Task: estimate the binary-encounter-Bethe (BEB) theory on Hartree-Fock orbitals with an ωB97M-V threshold result for gaseous RuBr2 (name: ruthenium dibromide) (remark: not checked against measurements).
Answer: total electron-impact ionization cross section at 10 eV 0.00367 Å² and total electron-impact ionization cross section at 12 eV 0.453 Å²